Simulation summary

## Ga2O3 with an amorphous structure, Ga atom (with a share of the trapped electrons; neighbours O at 1.94, 1.94, 1.96 and 2.10 Å; nearest metal Ga at 2.40 Å; 1.88 Å from the defect) at an O vacancy holding one H (charge -1; as H on metal; the missing O was bonded to 3 Ga; nearest metals Ga at 1.6 Å, Ga at 1.9 Å, Ga at 2.1 Å, Ga at 3.2 Å and Ga at 3.4 Å)
LAK on r²SCAN geometries results
remark: such values missed their lab check; a learned potential made the glass; metals trap two of the electrons
C_Q (e²qQ/h) of ⁷¹Ga: 26.8 MHz
η (EFG): 0.35

## amorphous In-Ga-O with In:Ga = 1:5, Ga atom (bonded to 4 O; 2.30 Å from the defect) at interstitial H (charge -1; as H on metal; nearest metals In at 1.7 Å, Ga at 2.3 Å, Ga at 2.7 Å, Ga at 2.9 Å and Ga at 3.0 Å)
r2SCAN results
remark: such values missed their lab check; a learned potential made the glass; usually not the lowest form at this charge; includes a lasting rearrangement of the glass; the sign means little, as η is near 1
C_Q (e²qQ/h) of ⁷¹Ga: 22.6 MHz
η (EFG): 0.97

## amorphous Ga-Zn-O with Ga:Zn = 2:1, Ga atom (bonded to 4 O; 3.83 Å from the defect) at an O vacancy holding two H (charge +2; as one H on metal and a hydroxyl; the missing O was bonded to 2 Ga and 1 Zn; nearest metals Ga at 1.8 Å, Ga at 1.9 Å, Zn at 3.2 Å, Ga at 3.4 Å and Ga at 3.5 Å)
HSE06 on r²SCAN geometries results
remark: such values missed their lab check; a learned potential made the glass
C_Q (e²qQ/h) of ⁷¹Ga: 20.5 MHz

## amorphous InGaZnO_x (In/Ga/Zn molar ratio 2/3/1), Ga atom (bonded to 4 O at 1.84 to 1.88 Å), quenched sample no. 4, free of defects
HSE06 on r²SCAN geometries results
remark: such values missed their lab check; a learned potential made the glass
C_Q (e²qQ/h) of ⁷¹Ga: 11.6 MHz

## amorphous InGaZnO_x (In/Ga/Zn molar ratio 1/3/2), Ga atom (bonded to 4 O; 3.24 Å from the defect) at an O vacancy with one H 2.1 Å away (charge -1; as H on metal; the missing O was bonded to 1 In, 1 Ga and 1 Zn; the metals nearest to the vacant site are Zn at 1.5 Å, Ga at 1.6 Å, In at 2.4 Å, Ga at 3.1 Å and Zn at 3.3 Å)
r2SCAN results
remark: such values missed their lab check; a learned potential made the glass; the structure isn't a minimum in HSE06; metals trap two of the electrons, and in HSE06 such forms are almost never as stable as charge +1
C_Q (e²qQ/h) of ⁷¹Ga: -19.8 MHz
η (EFG): 0.71

## amorphous In-Ga-O with In:Ga = 1:2, Ga atom (bonded to 4 O; to 5 O without the defect; 3.50 Å from the defect) at an O vacancy (charge +2; the missing O was bonded to 2 In and 1 Ga; nearest metals In at 2.2 Å, In at 2.3 Å, Ga at 2.8 Å, Ga at 3.3 Å and Ga at 3.5 Å)
HSE06 on r²SCAN geometries results
remark: such values missed their lab check; a learned potential made the glass; includes a lasting rearrangement of the glass
C_Q (e²qQ/h) of ⁷¹Ga: 23.9 MHz

## amorphous Ga-Zn-O with Ga:Zn = 1:5, Ga atom (with a share of the trapped electrons; neighbours O at 1.89, 1.90 and 2.06 Å; nearest metal Zn at 2.42 Å; 3.33 Å from the defect) at interstitial H (charge -1; as a hydroxyl; nearest metals Ga at 2.4 Å, Zn at 2.4 Å, Zn at 2.8 Å, Zn at 3.0 Å and Zn at 3.1 Å)
r2SCAN results
remark: such values missed their lab check; a learned potential made the glass; metals trap two of the electrons, and in HSE06 such forms are almost never as stable as charge +1; includes a lasting rearrangement of the glass
C_Q (e²qQ/h) of ⁷¹Ga: 23.9 MHz
η (EFG): 0.72

## amorphous InGaZnO_x (In/Ga/Zn molar ratio 1/4/1), Ga atom (bonded to 4 O; 3.16 Å from the defect) at interstitial H (charge +1; as a hydroxyl; nearest metals Ga at 2.5 Å, Ga at 2.6 Å, Ga at 2.6 Å, Ga at 3.1 Å and Ga at 3.2 Å)
r2SCAN results
remark: such values missed their lab check; a learned potential made the glass
C_Q (e²qQ/h) of ⁷¹Ga: 18.1 MHz
η (EFG): 0.45